Simulation summary

optB88-vdW//r2SCAN+rVV10 run on clean W(110) surface, reaction [C6H5N]H* + SiH3(NiPr2) → [C6H5N]SiH3* + HNiPr2 (SiH3(NiPr2) = (diisopropylamino)silane) at a full inhibitor layer of aniline (bound by aniline → C6H6N* + ½ H2; 2.7 per nm²), simulation cell cross-section 1.48 nm² (remark: not checked against measurements; other bonds change too) finished: ΔE_rxn (separated reactants → adsorbed products) = -1.75 eV, E(separated products) − E(separated reactants) = -1.19 eV
HSE06-D3(BJ)//r2SCAN+rVV10 run on amorphous SiO2 surface bearing 4.1 OH groups per nm², reaction C7H5O2* + H* → PhCOOH at a full inhibitor layer of benzoic acid (bound by PhCOOH + OH* → C7H5O2* + H2O; 3.4 per nm²), simulation cell cross-section 1.45 nm² (remark: r2SCAN+rVV10 missed its lab check on layers' densities and losses; one patch of a glass that a learned potential made; the slab has a lower form) finished: reaction energy ΔE, products in the adsorbed state = 0.95 eV, E_rxn, separated final state = 1.83 eV, product desorption energy = 0.88 eV